Calculated properties

ensemble Monte Carlo (on r²SCAN's valleys corrected by HSE06) gives MgZn2Se3 [Cc] a drop in electron drift velocity from its peak to its value at twice the peak field of 34 %, a peak drift velocity vp of electrons of 1.82 10⁷ cm/s, a field E at which electron vd reaches 90% of v_max of 34 kV/cm, an electron drift mobility in the field direction from Monte Carlo simulation of 610 cm²/Vs, an electron peak-velocity field of 44 kV/cm and a mean electron energy ⟨E⟩ (F = 100 kV/cm) of 0.974 eV.
ensemble Monte Carlo (on r²SCAN's valleys corrected by HSE06) gives CdZn4Se4S [#44] a drop in electron drift velocity from its peak to its value at twice the peak field of 35 %, a peak drift velocity vp of electrons of 1.90 10⁷ cm/s, a field E at which electron vd reaches 90% of v_max of 27 kV/cm, an electron drift mobility in the field direction from Monte Carlo simulation of 790 cm²/Vs, an electron peak-velocity field of 34 kV/cm and a mean electron energy ⟨E⟩ (F = 100 kV/cm) of 1.235 eV.
ensemble Monte Carlo (on r²SCAN's valleys corrected by HSE06) gives Cu2InBSe4 [#82] a drop in electron drift velocity from its peak to its value at twice the peak field of 21 %, a peak drift velocity vp of electrons of 1.59 10⁷ cm/s, a field E at which electron vd reaches 90% of v_max of 12 kV/cm, an electron drift mobility in the field direction from Monte Carlo simulation of 1400 cm²/Vs, an electron peak-velocity field of 17 kV/cm and a mean electron energy ⟨E⟩ (F = 100 kV/cm) of 0.613 eV.
ensemble Monte Carlo (on r²SCAN's valleys corrected by HSE06) gives wurtzstannite copper cadmium germanium sulfide a drop in electron drift velocity from its peak to its value at twice the peak field of 25 %, a peak drift velocity vp of electrons of 1.60 10⁷ cm/s, a field E at which electron vd reaches 90% of v_max of 22 kV/cm, an electron drift mobility in the field direction from Monte Carlo simulation of 970 cm²/Vs, an electron peak-velocity field of 32 kV/cm and a mean electron energy ⟨E⟩ (F = 100 kV/cm) of 0.535 eV.
ensemble Monte Carlo (on r²SCAN's valleys corrected by HSE06) gives ordered Cd0.2Zn0.8Se [#119] a drop in electron drift velocity from its peak to its value at twice the peak field of 31 %, a peak drift velocity vp of electrons of 1.81 10⁷ cm/s, a field E at which electron vd reaches 90% of v_max of 22 kV/cm, an electron drift mobility in the field direction from Monte Carlo simulation of 870 cm²/Vs, an electron peak-velocity field of 28 kV/cm and a mean electron energy ⟨E⟩ (F = 100 kV/cm) of 1.210 eV.
ensemble Monte Carlo (on r²SCAN's valleys corrected by HSE06) predicts that Hg2ZnS3 [#36] has a drop in electron drift velocity from its peak to its value at twice the peak field of 31 %, a peak drift velocity vp of electrons of 2.06 10⁷ cm/s, a field E at which electron vd reaches 90% of v_max of 28 kV/cm, an electron drift mobility in the field direction from Monte Carlo simulation of 810 cm²/Vs, an electron peak-velocity field of 36 kV/cm and a mean electron energy ⟨E⟩ (F = 100 kV/cm) of 1.232 eV.
ensemble Monte Carlo (on r²SCAN's valleys corrected by HSE06) gives Zn3BeS4 [#160] a drop in electron drift velocity from its peak to its value at twice the peak field of 13 %, a peak drift velocity vp of electrons of 1.42 10⁷ cm/s, a field E at which electron vd reaches 90% of v_max of 53 kV/cm, an electron drift mobility in the field direction from Monte Carlo simulation of 430 cm²/Vs, a mean electron energy ⟨E⟩ (F = 100 kV/cm) of 0.221 eV and an average electron velocity over the first 50 nm at 100 kV/cm of 1.68 10⁷ cm/s.
ensemble Monte Carlo (on r²SCAN's valleys corrected by HSE06) predicts that defect chalcopyrite cadmium gallium telluride has a drop in electron drift velocity from its peak to its value at twice the peak field of 9 %, a peak drift velocity vp of electrons of 0.46 10⁷ cm/s, a field E at which electron vd reaches 90% of v_max of 29 kV/cm, an electron drift mobility in the field direction from Monte Carlo simulation of 220 cm²/Vs, a mean electron energy ⟨E⟩ (F = 20 kV/cm) of 0.071 eV and an average electron velocity over the first 50 nm at 20 kV/cm of 0.33 10⁷ cm/s.
ensemble Monte Carlo (on r²SCAN's valleys corrected by HSE06) predicts that CaIn2P2 [#194] has a drop in electron drift velocity from its peak to its value at twice the peak field of 19 %, a peak drift velocity vp of electrons of 1.08 10⁷ cm/s, a field E at which electron vd reaches 90% of v_max of 30 kV/cm, an electron drift mobility in the field direction from Monte Carlo simulation of 540 cm²/Vs, a mean electron energy ⟨E⟩ (F = 100 kV/cm) of 0.186 eV and an average electron velocity over the first 50 nm at 100 kV/cm of 1.07 10⁷ cm/s.
ensemble Monte Carlo (on r²SCAN's valleys corrected by HSE06) gives delafossite copper(I) gallium oxide [#166] (remark: with imaginary phonons left out) a drop in electron drift velocity from its peak to its value at twice the peak field of 48 %, a peak drift velocity vp of electrons of 1.82 10⁷ cm/s, a field E at which electron vd reaches 90% of v_max of 170 kV/cm, an electron drift mobility in the field direction from Monte Carlo simulation of 340 cm²/Vs, an electron peak-velocity field of 220 kV/cm and a mean electron energy ⟨E⟩ (F = 300 kV/cm) of 0.934 eV.
ensemble Monte Carlo (on r²SCAN's valleys corrected by HSE06) gives CuCdAlS3 [#8] a drop in electron drift velocity from its peak to its value at twice the peak field of 27 %, a peak drift velocity vp of electrons of 1.75 10⁷ cm/s, a field E at which electron vd reaches 90% of v_max of 49 kV/cm, an electron drift mobility in the field direction from Monte Carlo simulation of 500 cm²/Vs, an electron peak-velocity field of 68 kV/cm and a mean electron energy ⟨E⟩ (F = 100 kV/cm) of 0.500 eV.
ensemble Monte Carlo (on r²SCAN's valleys corrected by HSE06) gives KAlTe2 [#140] a drop in electron drift velocity from its peak to its value at twice the peak field of 22 %, a peak drift velocity vp of electrons of 0.97 10⁷ cm/s, a field E at which electron vd reaches 90% of v_max of 62 kV/cm, an electron drift mobility in the field direction from Monte Carlo simulation of 180 cm²/Vs, an electron peak-velocity field of 86 kV/cm and a mean electron energy ⟨E⟩ (F = 100 kV/cm) of 0.238 eV.
ensemble Monte Carlo (on r²SCAN's valleys corrected by HSE06) predicts that Hg3BeS4 [#121] has a drop in electron drift velocity from its peak to its value at twice the peak field of 30 %, a peak drift velocity vp of electrons of 1.99 10⁷ cm/s, a field E at which electron vd reaches 90% of v_max of 37 kV/cm, an electron drift mobility in the field direction from Monte Carlo simulation of 570 cm²/Vs, an electron peak-velocity field of 48 kV/cm and a mean electron energy ⟨E⟩ (F = 100 kV/cm) of 0.998 eV.
ensemble Monte Carlo (on r²SCAN's valleys corrected by HSE06) predicts that BiSnO2Br [I4mm] has a drop in electron drift velocity from its peak to its value at twice the peak field of 36 %, a peak drift velocity vp of electrons of 1.76 10⁷ cm/s, a field E at which electron vd reaches 90% of v_max of 150 kV/cm, an electron drift mobility in the field direction from Monte Carlo simulation of 180 cm²/Vs, an electron peak-velocity field of 210 kV/cm and a mean electron energy ⟨E⟩ (F = 100 kV/cm) of 0.073 eV.
ensemble Monte Carlo (on r²SCAN's valleys corrected by HSE06) gives wurtz-stannite Cu2CdSiS4 a drop in electron drift velocity from its peak to its value at twice the peak field of 27 %, a peak drift velocity vp of electrons of 1.63 10⁷ cm/s, a field E at which electron vd reaches 90% of v_max of 39 kV/cm, an electron drift mobility in the field direction from Monte Carlo simulation of 530 cm²/Vs, an electron peak-velocity field of 53 kV/cm and a mean electron energy ⟨E⟩ (F = 100 kV/cm) of 0.552 eV.
ensemble Monte Carlo (on r²SCAN's valleys corrected by HSE06) gives chalcopyrite copper aluminium diselenide a drop in electron drift velocity from its peak to its value at twice the peak field of 27 %, a peak drift velocity vp of electrons of 1.89 10⁷ cm/s, a field E at which electron vd reaches 90% of v_max of 22 kV/cm, an electron drift mobility in the field direction from Monte Carlo simulation of 1200 cm²/Vs, an electron peak-velocity field of 30 kV/cm and a mean electron energy ⟨E⟩ (F = 100 kV/cm) of 0.695 eV.